Simulation summary

| Formula | Space group | Theory | Result |
|---|---|---|---|
| Pt3Ca2GeSi4 | P-4m2, no. 115 | r²SCAN | Ca 3d projected DOS at the Fermi level (states/eV per Ca atom) 0.30; Pt 5d projected DOS at the Fermi level (states/eV per Pt atom) 0.20; Ge 4s projected DOS at the Fermi level (states/eV per Ge atom) 0.15; Ge 4p projected DOS at the Fermi level (states/eV per Ge atom) 0.21; Si 3p projected DOS at the Fermi level (states/eV per Si atom) 0.37 |
| Ca5Zn4Al intermetallic | P4/mmm, no. 123 | r²SCAN | Ca 3d projected DOS at the Fermi level (states/eV per Ca atom) 0.55; Zn 3d projected DOS at the Fermi level (states/eV per Zn atom) 0.005; Al 3p projected DOS at the Fermi level (states/eV per Al atom) 0.56 |
| platinum scandium oxide (Pt2ScO6) | P-31m, no. 162 | r²SCAN | Pt 5d projected DOS at the Fermi level (states/eV per Pt atom) 0.75; Sc 3d projected DOS at the Fermi level (states/eV per Sc atom) 0.063; O 2p projected DOS at the Fermi level (states/eV per O atom) 0.44 |
| HfNiGa | P-62c | r²SCAN | Hf 5d projected DOS at the Fermi level (states/eV per Hf atom) 0.46; Ni 3d projected DOS at the Fermi level (states/eV per Ni atom) 0.29; Ga 4s projected DOS at the Fermi level (states/eV per Ga atom) 0.014; Ga 4p projected DOS at the Fermi level (states/eV per Ga atom) 0.16 |